Simulation summary

compound	symmetry	functional	ΔEf [eV per atom]
Sr3Lu4O9	P2/m	r²SCAN0	-3.4
Sr₃Nb₃Mo₄S₁₄F₃	P6̄, hexagonal	r²SCAN	-1.8